First-principles data

PbAl2TiO6 in P4/mmm, at 10 GPa | DFT (PBE) | hole effective mass mh* harmonically averaged over directions: 0.387 mₑ
alpha-Zn3P2 in P42/nmc, (001) biaxial strain, ε = +1.6% | DFT (PBE) (remark: doubtful: the gap is so narrow that the bands may be inverted) | hole effective mass mh* harmonically averaged over directions: 0.220 mₑ